Calculated properties

CoBaKH6 in F-43m, neutral hydrogen self-interstitial (H_i), periodic cell with 36 atoms
functional: GGA-PBEsol
remark: doubtful
total magnetization of the cell: 0.100 μB
maximum site-projected spin moment: 0.021 μB